Compound, Symmetry, Theory, Remark, Highest-frequency Γ mode without LO–TO splitting [cm^-1]
tetragonal As3In4P, I-42m, r2SCAN, without LO-TO splitting, 304